Computed values

crystal; space group; case; theory; remark; EA [eV]
Pb3Sn2STe4; R3m; (11-20) surface, 4.4 Å film; HSE06; -; 3.36
VSe₂; #187; atomically thin sheet, 2-layer stack; SCAN+rVV10; -; 5.28
InGa4P4As; R3m; (11-20) surface, 5.9 Å film; PBEsol; -; 4.94
HgCs₄P₂(112̄0); #166; film thickness 9.2 Å; HSE06; -; 1.78
Ba₂PN₃(001); #2; film thickness 6.3 Å; HISS+SOC; -; 0.60
FeNaFr₂Cl₆(110); #225; film thickness 14.6 Å; optPBE-vdW; -; 5.88
BaZnP; -; (010) film, about 12 Å thick (on the ordered crystal's own axes), with Hg for the outermost Zn; HSE06; -; 2.96
CdPb₄S₅(100); #71; film thickness 4.1 Å; r2SCAN; doubtful: the cells may differ in a second way, such as a distortion that only some of them made, so their differences needn't come from the stated change; 3.02
tetragonal zircon BiVO4; I41/amd; (100) surface, 11.0 Å film; SG4; -; 4.68
Hg₃Cd₂STe₄(010); #8; film thickness 6.8 Å; PBEsol; -; 4.09
AuCaAs(112̄0); #186; film thickness 6.6 Å; HISS; -; 2.88
CdSnHg2Se4; Pmn21; (110) surface, 11.4 Å film; HSE06; -; 3.64